{"formula": "Ca₂CdTe₃", "sg": "No. 71", "case": "on the lattice of Ca2MgTe3", "xc": "HSE06 hybrid DFT", "theoretical smallest direct gap [eV]": 2.100, "hole mass (harmonic mean over directions) [m_e]": 0.371}
{"formula": "Sr₂ZrPbO₆", "sg": "No. 14", "xc": "r2SCAN meta-GGA", "volume [Å³ per atom]": 14}
{"formula": "W2Co2NiRh", "sg": "C2", "case": "+1.6% biaxial strain in the (001) plane", "xc": "r2SCAN meta-GGA", "density of states within about 0.2 eV of the Fermi level [states/eV per atom]": 0.958, "mean in-plane stress, positive in tension [GPa]": 8.070}
{"formula": "rock-salt PuSb", "xc": "r2SCAN meta-GGA", "formation energy [eV per atom]": -1.0, "expt.": "formation enthalpy -150 kJ/mol (298 K)"}
{"formula": "LiZnFeO₃", "sg": "No. 5", "xc": "HSE06 hybrid DFT", "net magnetic moment [μB per atom]": 0.0}
{"formula": "Sc₇Ni₂Te₂", "sg": "No. 44", "case": "-3% uniaxial strain along [100]", "xc": "HSE06 hybrid DFT", "volume [Å³ per atom]": 21}
{"formula": "Cs2Rb2KCuSb2", "sg": "R-3m", "case": "-2% biaxial strain in the (10-10) plane", "xc": "HSE06 hybrid DFT", "theoretical band gap [eV]": 1.4}
{"formula": "ordered SnS₀.₅Se₁.₅", "sg": "No. 156", "xc": "HSE06+D3(BJ)", "theoretical band gap [eV]": 0.0}
{"formula": "BaTiAs₂", "sg": "No. 194", "xc": "r2SCAN meta-GGA", "theoretical band gap [eV]": 0.0}
{"formula": "GdZn₅", "sg": "No. 191", "xc": "BEEF-vdW", "remark": "doubtful: it includes the strain energy of another functional's geometry", "formation energy [eV per atom]": -0.2}
{"formula": "Sn₂ZrO₄", "sg": "No. 135", "xc": "B3LYP", "lowest optical phonon at the zone centre (negative if imaginary) [cm⁻¹]": 57.81}
{"formula": "NaAg₂PCl₆", "sg": "No. 146", "xc": "SevenNet-0+D3(BJ) (machine-learned potential)", "volume [Å³ per atom]": 28}
{"formula": "CaZn₂O₃", "sg": "No. 71", "case": "on the lattice of SrZn2O3", "xc": "HSEsol", "theoretical smallest direct gap [eV]": 3.489, "hole mass (harmonic mean over directions) [m_e]": 1.064, "shear modulus (Hill average) [GPa]": 42.69, "Young's modulus (Hill average) [GPa]": 113.5, "Poisson's ratio (Hill average)": 0.329, "longitudinal speed of sound in a polycrystal [km/s]": 5.759}
{"formula": "HgCl₂", "sg": "No. 62", "xc": "r²SCAN+D4", "remark": "doubtful: it includes the strain energy of another functional's geometry", "formation energy [eV per atom]": -0.8, "expt.": "formation enthalpy -224.4 kJ/mol, or -0.7753 eV/atom"}
{"formula": "Ba₃As₂Sb", "sg": "No. 189", "case": "-3.6% biaxial strain in the (10-10) plane", "xc": "HSE06 hybrid DFT", "volume [Å³ per atom]": 37}
{"formula": "Mg₂GeTe₄", "sg": "No. 121", "xc": "DFT (PBEsol)", "remark": "doubtful", "hole mass (harmonic mean over directions) [m_e]": 0.645}
{"formula": "Ca2RhZnO6", "sg": "C2/m", "xc": "r2SCAN meta-GGA", "theoretical band gap [eV]": 0.2}
{"formula": "EuRuC₂", "sg": "No. 63", "xc": "PBE+U", "formation energy [eV per atom]": 0.1}
{"formula": "In₄N₃P", "sg": "No. 9", "xc": "PET-MAD-S 1.6 (machine-learned potential)", "formation energy [eV per atom]": -0.1}
{"formula": "CsKNaAs", "sg": "No. 164", "xc": "DFT (PBEsol)", "shear modulus (Hill average) [GPa]": 8.41, "Young's modulus (Hill average) [GPa]": 20.70, "elastic constant C11 [GPa]": 31.34, "elastic constant C12 [GPa]": 10.27, "elastic constant C13 [GPa]": 8.66}
{"formula": "RbIn₂TiCl₆", "sg": "No. 146", "xc": "DFT (PBEsol)", "formation energy [eV per atom]": -1.4}
{"formula": "YZr₂Au₃", "sg": "No. 123", "xc": "PET-OMAD-S (machine-learned potential)", "formation energy [eV per atom]": -0.6}
{"formula": "SnSe₂", "sg": "No. 166", "xc": "DFT-LDA", "theoretical smallest direct gap [eV]": 0.827, "expt.": "SnSe2 (CdI2 type, P-3m1): smallest direct gap 1.62 eV (single crystal, 300 K, forbidden direct transitions, optical absorption edge)"}
{"formula": "D022 NbAl₃", "case": "+2% biaxial strain in the (110) plane, other dimensions held", "xc": "PET-OMAD-S (machine-learned potential)", "energy relative to the unstrained cell [meV/atom]": 10.82, "mean in-plane stress, positive in tension [GPa]": 5.400}
{"formula": "TiSiO₄", "sg": "No. 216", "xc": "r2SCAN meta-GGA", "formation energy [eV per atom]": -3.1}
{"formula": "Cs₂ZrI₃Cl₃", "sg": "No. 42", "xc": "evGW0@r²SCAN", "theoretical band gap [eV]": 4.6}
{"formula": "LaY3Co2In2", "sg": "Cm", "xc": "r2SCAN meta-GGA", "density of states within about 0.2 eV of the Fermi level [states/eV per atom]": 0.625}
{"formula": "LiMgPdPb", "sg": "No. 216", "xc": "MACE-MPA-0 (machine-learned potential)", "volume [Å³ per atom]": 18}
{"formula": "Rh₄CoSi₂", "sg": "No. 166", "xc": "MACE-MPA-0 (machine-learned potential)", "bulk modulus [GPa]": 224}
{"formula": "WCo₂Zn", "sg": "No. 123", "case": "-0.8% biaxial strain in the (001) plane", "xc": "r2SCAN meta-GGA", "volume [Å³ per atom]": 12}
{"formula": "HfVW₂O₁₀", "sg": "No. 8", "xc": "PBEsol+DMFT", "largest lasting moment of a d shell in the paramagnet [μB]": 0.948, "largest instantaneous moment of a d shell [μB]": 1.632, "mass enhancement of the quasiparticles": 2.404}
{"formula": "CsRb₂Au₃Sb₂", "sg": "No. 166", "xc": "DFT (PBEsol)", "extinction coefficient at 193 nm": 1.352}